DFT results

We ran r2SCAN+rVV10 on Tl(IO₃)(SeO₄) in P1̄, no. 2 and found that its bulk modulus B is 30 GPa.
We ran DFT (r2SCAN) on AlZr₃GeSiSe₃ in Pm, no. 6 and found that its bulk modulus B is 111 GPa.
When Pt3Cu2B in Cmcm is calculated with r2SCAN+D4, the bulk modulus B is 222 GPa.
When ScNi4Si in P-6m2 is calculated with DFT (r2SCAN), the bulk modulus B is 181 GPa.
When ZrSe in I4₁md, no. 109 is calculated with r2SCAN+rVV10, the bulk modulus B is 130 GPa.
We ran r2SCAN+rVV10 on CaSc₂O₄ in Pnma, no. 62 and found that its bulk modulus B is 161 GPa.
When Cu3Au-type MgPt₃ is calculated with r2SCAN+rVV10, the bulk modulus B is 215 GPa.
We ran DFT (r2SCAN) on NiZn₂ in Pnma, no. 62 and found that its bulk modulus B is 143 GPa.
We ran DFT (r2SCAN) on NbNi₆Al in P6₃/mmc, no. 194 and found that its bulk modulus B is 220 GPa.
When Sc6Mg2B8F in P-3m1 is calculated with DFT (r2SCAN), the bulk modulus B is 113 GPa.
When In₂WO₆ in P4₂/mnm, no. 136 is calculated with DFT (LDA), the bulk modulus B is 201 GPa.
When orthorhombic antiperovskite Ca₃PN is calculated with DFT (r2SCAN), the bulk modulus B is 67 GPa.
We ran r2SCAN+U on fresnoite-type Rb₂V₃O₈ and found that its bulk modulus B is 42 GPa.
We ran r2SCAN+U on Ba₅FeMo₄O₂₀ in I4₁/a, no. 88 and found that its bulk modulus B is 64 GPa.
When NiCu₂Sn₃ in P6₃/mmc, no. 194 is calculated with DFT (LDA), the bulk modulus B is 115 GPa.
When Sr₄Ag₇S₈ in P3m1, no. 156 is calculated with DFT (r2SCAN), the bulk modulus B is 55 GPa.
We ran r2SCAN+rVV10 on MoHg₇As₇P₆ in R3, no. 146 and found that its bulk modulus B is 29 GPa.
When HfP₂S₆ in R3, no. 146 is calculated with r2SCAN+rVV10, the bulk modulus B is 22 GPa.
When Bi3IrSi4Te12 in R3 is calculated with r2SCAN+rVV10, the bulk modulus B is 26 GPa.
When In₅Se in C2/m, no. 12 is calculated with r2SCAN+rVV10, the bulk modulus B is 37 GPa.
When Zr(TeO₃)₂ in P4₁2₁2, no. 92 is calculated with DFT (r2SCAN), the bulk modulus B is 31 GPa.
When Gd₈IrTa₇O₃₂ in C2, no. 5 is calculated with DFT (r2SCAN), the bulk modulus B is 157 GPa.
When CoGaO3 in C2/m is calculated with DFT (r2SCAN), the bulk modulus B is 195 GPa.
We ran DFT (r2SCAN) on K2Au3Te3 in R32 and found that its bulk modulus B is 28 GPa.